- hydroxylated (001) surface of monoclinic HfO2 with 7.6 bridging OH groups per nm², surface Hf atom (bonded to 6 O, and to F of the adsorbate; 1.1 Å below the adsorbate-free surface's top heavy atom) beside reacted ClF3 (split into ClF2 (on Hf and O) and F (on Hf)), coverage 0.95 per nm²: r2SCAN on r2SCAN+rVV10 geometries (remark: other products may be lower) Bader atomic charge q(Hf) in the electronic ground state 2.68 e, net Bader charge of the core-ionized hafnium atom, core-hole charge included 2.83 e